DFT results

Ir8Ge in I4/mmm by r2SCAN meta-GGA => average volume per atom 14 Å3/atom